Computed values

In₂TlNaI₈ [#119]; r²SCAN+rVV10; mean Bader charge (Na): 0.90 e; mean Bader charge (Tl): 0.64 e; mean Bader charge (In): 1.16 e; mean Bader charge (I): -0.48 e
AlRe₃Sc₂ [#194]; r2SCAN meta-GGA; mean Bader charge (Sc): 1.55 e; mean Bader charge (Re): -1.57 e; mean Bader charge (Al): 1.59 e
AgGe₂Te₄ [#111]; r²SCAN+rVV10; mean Bader charge (Ag): 0.07 e; mean Bader charge (Ge): 0.40 e; mean Bader charge (Te): -0.22 e
MnIn12 [Im-3]; r2SCAN meta-GGA; mean Bader charge (Mn): 0.36 e; mean Bader charge (In): -0.03 e
AlPd₄Ti₃ [#51]; r2SCAN meta-GGA; mean Bader charge (Ti): 1.33 e; mean Bader charge (Pd): -1.33 e; mean Bader charge (Al): 1.30 e
Sc2AgSn3 [C2/c]; r2SCAN meta-GGA; mean Bader charge (Sc): 1.39 e; mean Bader charge (Ag): -0.26 e; mean Bader charge (Sn): -0.84 e
AlRh₂Sc [#225]; r2SCAN meta-GGA; mean Bader charge (Sc): 1.58 e; mean Bader charge (Rh): -1.61 e; mean Bader charge (Al): 1.64 e
SrMg9Pd2 [I41/amd]; r2SCAN meta-GGA; mean Bader charge (Sr): 1.31 e; mean Bader charge (Mg): 0.88 e; mean Bader charge (Pd): -4.62 e
SrZn2O3 [Immm]; r2SCAN meta-GGA; mean Bader charge (Sr): 1.60 e; mean Bader charge (Zn): 1.26 e; mean Bader charge (O): -1.38 e
MnNa₅S₄ [#59]; r2SCAN meta-GGA; mean Bader charge (Na): 0.84 e; mean Bader charge (Mn): 1.27 e; mean Bader charge (S): -1.37 e
GaSbS3 [P21/c]; r²SCAN+rVV10; mean Bader charge (Ga): 1.35 e; mean Bader charge (Sb): 1.28 e; mean Bader charge (S): -0.88 e
Sc₈CAs₃S₃ [#166]; r2SCAN meta-GGA; mean Bader charge (Sc): 1.60 e; mean Bader charge (C): -2.30 e; mean Bader charge (As): -1.86 e; mean Bader charge (S): -1.64 e
Ca₂Sr₂SbAsO [#107]; r²SCAN+rVV10; mean Bader charge (Sr): 1.42 e; mean Bader charge (Ca): 1.42 e; mean Bader charge (Sb): -2.06 e; mean Bader charge (As): -2.08 e; mean Bader charge (O): -1.54 e
Bi₂PtMg₆ [#189]; r2SCAN meta-GGA; mean Bader charge (Mg): 1.50 e; mean Bader charge (Pt): -4.44 e; mean Bader charge (Bi): -2.28 e
ordered SrSe₀.₅S₀.₅ [#160]; r²SCAN+rVV10; mean Bader charge (Sr): 1.50 e; mean Bader charge (Se): -1.48 e; mean Bader charge (S): -1.53 e
CuCaBaO₃ [#12]; r²SCAN+U; mean Bader charge (Ba): 1.48 e; mean Bader charge (Ca): 1.57 e; mean Bader charge (Cu): 0.95 e; mean Bader charge (O): -1.34 e
AuPd₄Ca₂As₃ [#115]; r2SCAN meta-GGA; mean Bader charge (Ca): 1.47 e; mean Bader charge (Pd): -0.39 e; mean Bader charge (Au): -0.43 e; mean Bader charge (As): -0.31 e
Y₁₅LuO₂₄ [#5]; r2SCAN meta-GGA; mean Bader charge (Lu): 2.18 e; mean Bader charge (Y): 2.21 e; mean Bader charge (O): -1.47 e
NiRhPtGe [Fmmm]; r2SCAN meta-GGA; mean Bader charge (Ni): 0.22 e; mean Bader charge (Rh): -0.19 e; mean Bader charge (Pt): -0.63 e; mean Bader charge (Ge): 0.59 e
NbBaF₆ [#166]; r2SCAN meta-GGA; mean Bader charge (Ba): 1.78 e; mean Bader charge (Nb): 2.71 e; mean Bader charge (F): -0.75 e
SiN₂H₄F₂ [#12]; r²SCAN+rVV10; mean Bader charge (Si): 3.28 e; mean Bader charge (N): -1.65 e; mean Bader charge (H): 0.44 e; mean Bader charge (F): -0.88 e
Nb5Mo3 [P4/mmm]; r2SCAN meta-GGA; mean Bader charge (Nb): 0.37 e; mean Bader charge (Mo): -0.62 e
Co₃O₂F₄ [#14]; r²SCAN+U; mean Bader charge (Co): 1.71 e; mean Bader charge (O): -1.05 e; mean Bader charge (F): -0.76 e
La₄CO₃ [#65]; r2SCAN meta-GGA; mean Bader charge (La): 1.62 e; mean Bader charge (C): -2.06 e; mean Bader charge (O): -1.47 e